DFT results

r2SCAN predicts that Ti<sub>2</sub>C in I4<sub>1</sub>/amd has an a-axis lattice constant of 6.100 Å and a c-axis length of 8.608 Å. HSE06 predicts that Gd3CuSnS7 in P63 has a computed largest energy gap near the Fermi level of 2.770 eV, a computed highest occupied to lowest unoccupied eigenvalue gap of 2.770 eV and a maximum local spin moment of 6.868 Bohr magnetons. LDA gives a Mg<sub>Pt</sub> center in PtTe in R-3m (3.85% Mg-doped) (remark: doubtful: the k-mesh, or the interpolation on it, may be too coarse) a density of states within about 0.4 eV of the Fermi energy of 0.468 states/eV per atom. B1WC predicts that Zn8Se4TeS3 in R3m (remark: doubtful: it includes the strain energy of another functional's geometry) has a mixing energy relative to Zn<sub>2</sub>SeTe and Zn<sub>2</sub>SeS in the R3m structure of 14.09 meV per atom. PBEsol predicts that PtGdP(11-20) in P-6m2 (film thickness 4.1 Å) has a density of states within about 0.2 eV of the Fermi energy of 0.594 states/eV per atom, a spin polarization ratio near the Fermi energy of -4.06 % and a maximum local spin moment of 6.920 Bohr magnetons. LDA predicts that a Hg<sub>Al</sub> center (site 2 of 2) in Al<sub>2</sub>GaSc<sub>2</sub>N<sub>5</sub> in R3m (substitution level 1/8) (remark: doubtful) has a M<sub>tot</sub> per cell of 0.374 Bohr magnetons and a maximum local spin moment of 0.049 Bohr magnetons. HSE06+D3 gives Bi4Te3S3 in Pmn21 an atomic volume of 31 Å³ per atom. r2SCAN+D3(BJ)-ATM predicts that Sc<sub>2</sub>MgSe(11-20) in R-3m (film thickness 7.2 Å) has a density of states within about 0.2 eV of the Fermi energy of 0.786 states/eV per atom.